| Formula | Symmetry | Case | Functional | Result |
|---|---|---|---|---|
| La2GaTe | Cmcm | - | PET-MAD-S 1.6 (machine-learned potential) | shear modulus (Hill average) 21.58 GPa; Young's modulus (Hill average) 56.60 GPa; Poisson's ratio (Hill average) 0.311; longitudinal speed of sound in a polycrystal 3.536 km/s; transverse speed of sound in a polycrystal 1.850 km/s; elastic Debye temperature 195.5 K |
| Mg2Fe3Al | R-3m | - | PBEsol | shear modulus (Hill average) 61.56 GPa; Young's modulus (Hill average) 154.1 GPa; elastic constant C11 181.5 GPa; elastic constant C12 70.87 GPa; elastic constant C13 55.86 GPa; elastic constant C33 203.3 GPa |
| CsCa2BiO5 | Immm | - | MACE-MPA-0 (machine-learned potential) | shear modulus (Hill average) 32.53 GPa; Young's modulus (Hill average) 86.18 GPa; Poisson's ratio (Hill average) 0.325; longitudinal speed of sound in a polycrystal 4.773 km/s; transverse speed of sound in a polycrystal 2.432 km/s; elastic Debye temperature 316.5 K |
| IrCuS4 | P2/m | - | PET-MAD-S 1.6 (machine-learned potential) | shear modulus (Hill average) 43.66 GPa; Young's modulus (Hill average) 106.6 GPa; Poisson's ratio (Hill average) 0.221; longitudinal speed of sound in a polycrystal 4.512 km/s; transverse speed of sound in a polycrystal 2.700 km/s; elastic Debye temperature 341.0 K |
| Ba2N6BrF | Pm | - | PET-MAD-S 1.6 (machine-learned potential) | shear modulus (Hill average) 15.77 GPa; Young's modulus (Hill average) 41.28 GPa; Poisson's ratio (Hill average) 0.308; longitudinal speed of sound in a polycrystal 3.810 km/s; transverse speed of sound in a polycrystal 2.005 km/s; elastic Debye temperature 248.6 K |
| Co2Ag3Cu3 | Amm2 | - | MACE-MPA-0 (machine-learned potential) | shear modulus (Hill average) 41.53 GPa; Young's modulus (Hill average) 111.2 GPa; Poisson's ratio (Hill average) 0.339; longitudinal speed of sound in a polycrystal 4.275 km/s; transverse speed of sound in a polycrystal 2.112 km/s; elastic Debye temperature 292.2 K |
| YIr3Si2 | P6/mmm | - | PET-OMat-S (machine-learned potential) | shear modulus (Hill average) 110.8 GPa; Young's modulus (Hill average) 281.4 GPa; elastic constant C11 345.3 GPa; elastic constant C12 96.97 GPa; elastic constant C13 139.2 GPa; elastic constant C33 410.2 GPa |
| Al3Se2S | P3m1 | on the lattice of Ga3Se2S | PET-OMat-S+D3(BJ) (machine-learned potential) | shear modulus (Hill average) 22.40 GPa; Young's modulus (Hill average) 54.98 GPa; elastic constant C11 96.95 GPa; elastic constant C12 22.69 GPa; elastic constant C13 11.41 GPa; elastic constant C33 43.46 GPa |
| indium arsenate (InAsO4) | C2221 | - | SevenNet-l3i5+D3(BJ) (machine-learned potential) | shear modulus (Hill average) 9.29 GPa; Young's modulus (Hill average) 24.21 GPa; Poisson's ratio (Hill average) 0.302; longitudinal speed of sound in a polycrystal 2.663 km/s; transverse speed of sound in a polycrystal 1.417 km/s; elastic Debye temperature 190.4 K |
| MoPt4 | I4/m | - | PET-MAD-S 1.6 (machine-learned potential) | shear modulus (Hill average) 108.7 GPa; Young's modulus (Hill average) 284.1 GPa; elastic constant C11 366.4 GPa; elastic constant C12 173.6 GPa; elastic constant C13 195.9 GPa; elastic constant C33 347.6 GPa |
| PbGe2SSe2 | P3m1 | - | PET-MAD-S 1.6 (machine-learned potential) | shear modulus (Hill average) 21.25 GPa; Young's modulus (Hill average) 53.18 GPa; elastic constant C11 81.34 GPa; elastic constant C12 23.21 GPa; elastic constant C13 25.97 GPa; elastic constant C33 34.85 GPa |
| Sr6N2BiAs | Fm-3m | - | PET-OMAD-S+D3(BJ) (machine-learned potential) | shear modulus (Hill average) 47.93 GPa; Young's modulus (Hill average) 110.9 GPa; elastic constant C11 130.5 GPa; elastic constant C12 15.60 GPa; elastic constant C44 42.45 GPa; Poisson's ratio (Hill average) 0.157 |
| Sc3SnP2 | P63/mmc | - | SevenNet-l3i5 (machine-learned potential) | shear modulus (Hill average) 29.50 GPa; Young's modulus (Hill average) 78.81 GPa; elastic constant C11 107.5 GPa; elastic constant C12 65.70 GPa; elastic constant C13 63.54 GPa; elastic constant C33 120.4 GPa |
| Fe2Ni3Cu | P4/mmm | - | SevenNet-0 (machine-learned potential) | shear modulus (Hill average) 39.15 GPa; Young's modulus (Hill average) 107.8 GPa; elastic constant C11 199.5 GPa; elastic constant C12 87.73 GPa; elastic constant C13 134.1 GPa; elastic constant C33 212.9 GPa |
| CsLuCdS3 | Cmcm | - | MACE-MPA-0 (machine-learned potential) | shear modulus (Hill average) 14.73 GPa; Young's modulus (Hill average) 36.43 GPa; Poisson's ratio (Hill average) 0.236; longitudinal speed of sound in a polycrystal 2.948 km/s; transverse speed of sound in a polycrystal 1.732 km/s; elastic Debye temperature 185.8 K |
| CdZn3SSe3 | Cm | - | Stillinger-Weber (force field) | shear modulus (Hill average) 32.59 GPa; Young's modulus (Hill average) 84.50 GPa; Poisson's ratio (Hill average) 0.296; longitudinal speed of sound in a polycrystal 4.672 km/s; transverse speed of sound in a polycrystal 2.514 km/s; elastic Debye temperature 292.8 K |
| In2AlP2As | I4/mmm | - | PET-OMAD-S (machine-learned potential) | shear modulus (Hill average) 37.92 GPa; Young's modulus (Hill average) 98.45 GPa; elastic constant C11 127.1 GPa; elastic constant C12 79.99 GPa; elastic constant C13 34.59 GPa; elastic constant C33 178.7 GPa |
| BaGa2GeO6 | R-3 | - | SevenNet-l3i5 (machine-learned potential) | shear modulus (Hill average) 43.26 GPa; Young's modulus (Hill average) 113.4 GPa; elastic constant C11 228.7 GPa; elastic constant C12 86.17 GPa; elastic constant C13 36.98 GPa; elastic constant C33 151.8 GPa |
| CoNi3Pd4 | R3m | - | EAM (force field) | shear modulus (Hill average) 53.74 GPa; Young's modulus (Hill average) 145.4 GPa; elastic constant C11 252.0 GPa; elastic constant C12 128.1 GPa; elastic constant C13 112.0 GPa; elastic constant C33 272.3 GPa |
| Mg3SnPb2As3Sb3 | Cm | - | PBEsol | shear modulus (Hill average) 12.04 GPa; Young's modulus (Hill average) 32.57 GPa; Poisson's ratio (Hill average) 0.352; longitudinal speed of sound in a polycrystal 3.159 km/s; transverse speed of sound in a polycrystal 1.508 km/s; elastic Debye temperature 160.3 K |
| Pt4PdNi5 | P4/mmm | - | PET-OMat-S (machine-learned potential) | shear modulus (Hill average) 81.24 GPa; Young's modulus (Hill average) 215.2 GPa; elastic constant C11 330.7 GPa; elastic constant C12 133.8 GPa; elastic constant C13 167.5 GPa; elastic constant C33 246.5 GPa |
| HfPt3Si4 | Pm | - | PET-OMat-S (machine-learned potential) | shear modulus (Hill average) 39.31 GPa; Young's modulus (Hill average) 108.5 GPa; Poisson's ratio (Hill average) 0.380; longitudinal speed of sound in a polycrystal 4.291 km/s; transverse speed of sound in a polycrystal 1.887 km/s; elastic Debye temperature 249.3 K |
| K2CuCoH6 | P-3m1 | - | MACE-MPA-0 (machine-learned potential) | shear modulus (Hill average) 17.40 GPa; Young's modulus (Hill average) 44.23 GPa; elastic constant C11 55.23 GPa; elastic constant C12 18.00 GPa; elastic constant C13 1.06 GPa; elastic constant C33 157.7 GPa |
| ErZrCo2 | P4/mmm | - | MACE-MPA-0 (machine-learned potential) | shear modulus (Hill average) 44.61 GPa; Young's modulus (Hill average) 117.7 GPa; elastic constant C11 184.4 GPa; elastic constant C12 71.61 GPa; elastic constant C13 70.80 GPa; elastic constant C33 180.8 GPa |
| Mg3InSn4 | Pmmm | - | PET-MAD-S 1.6 (machine-learned potential) | shear modulus (Hill average) 10.35 GPa; Young's modulus (Hill average) 28.82 GPa; Poisson's ratio (Hill average) 0.392; longitudinal speed of sound in a polycrystal 3.190 km/s; transverse speed of sound in a polycrystal 1.343 km/s; elastic Debye temperature 156.8 K |
| V5RhIn2 | P-4m2 | - | MACE-MPA-0 (machine-learned potential) | shear modulus (Hill average) 39.88 GPa; Young's modulus (Hill average) 108.5 GPa; elastic constant C11 223.3 GPa; elastic constant C12 70.66 GPa; elastic constant C13 88.31 GPa; elastic constant C33 218.5 GPa |
| MgHg2STe2 | Cm | - | PBEsol | shear modulus (Hill average) 13.62 GPa; Young's modulus (Hill average) 37.03 GPa; Poisson's ratio (Hill average) 0.359; longitudinal speed of sound in a polycrystal 3.099 km/s; transverse speed of sound in a polycrystal 1.453 km/s; elastic Debye temperature 155.8 K |
| Mg4SSe2Te | I-42m | - | PBEsol | shear modulus (Hill average) 14.73 GPa; Young's modulus (Hill average) 40.02 GPa; elastic constant C11 58.38 GPa; elastic constant C12 41.55 GPa; elastic constant C13 41.67 GPa |
| Ca3LaS4 | Cmmm | - | PET-OMAD-S (machine-learned potential) | shear modulus (Hill average) 36.64 GPa; Young's modulus (Hill average) 93.24 GPa; Poisson's ratio (Hill average) 0.272; longitudinal speed of sound in a polycrystal 5.769 km/s; transverse speed of sound in a polycrystal 3.227 km/s; elastic Debye temperature 376.9 K |
| MnPd2Ga | I4/mmm | - | MACE-MPA-0 (machine-learned potential) | shear modulus (Hill average) 43.88 GPa; Young's modulus (Hill average) 119.4 GPa; elastic constant C11 189.1 GPa; elastic constant C12 102.3 GPa; elastic constant C13 135.4 GPa; elastic constant C33 163.9 GPa |
| Nb4W2RuCu | R-3m | - | SevenNet-0 (machine-learned potential) | shear modulus (Hill average) 21.85 GPa; Young's modulus (Hill average) 63.28 GPa; elastic constant C11 235.8 GPa; elastic constant C12 184.6 GPa; elastic constant C13 180.9 GPa; elastic constant C33 251.9 GPa |
| Sr3Mg2Ag2Bi4 | P-3m1 | - | PET-MAD-S 1.6 (machine-learned potential) | shear modulus (Hill average) 23.67 GPa; Young's modulus (Hill average) 58.39 GPa; elastic constant C11 80.50 GPa; elastic constant C12 28.15 GPa; elastic constant C13 17.43 GPa; elastic constant C33 52.31 GPa |